compound & symmetry & functional & result \\
\hline
ReSc$_3$O & R-3c, #167 & r²SCAN & E$_{form}$ -1.28 eV per atom \\
CdC2O4 & P21/c & HSE06 & calculated minimum direct band gap 5.21 eV; bandgap calculated with spin–orbit coupling (SOC) 5.13 eV \\